{"formula": "adsorbed CH₃O on Ru(10-15) bearing 2.2 preadsorbed trimethylenemethane (tmm) units per nm²", "case": "1.35 nm² cell, tmm: trimethylenemethane", "xc": "RPBE//rev-vdW-DF2", "remark": "the same calculation in rev-vdW-DF2 missed its lab check on clean surfaces; the layer rearranges into a lower form than its reference; the search may have missed a lower arrangement of the layer", "E_f [CH₄(g)/H₂O(g)/H₂(g) reference] [eV]": 0.93, "coverage-induced change in adsorption energy from the clean surface (positive if weaker) [eV]": 0.27}